Calculations on the Al₂InAs₃ (010) surface [Imm2, orthorhombic] (6.2 Å thin film) with DFT (PBE) yield an average distance from each atom to its closest neighbor of 2.503 angstrom, a film thickness (nucleus to nucleus) of 4.815 angstrom and a shortest nearest-neighbor distance of 2.466 angstrom.

Calculations on Cd replacing Ga (Cd_Ga) in GaIn₃Se₃S [P3m1, trigonal] (-1.6% biaxial strain in the (0001) plane (indexed on the ordered cell), 1 in 4) with PBEsol+D3(BJ) (remark: doubtful: it includes the strain energy of another functional's geometry) yield a substitutional energy of 0.79 eV.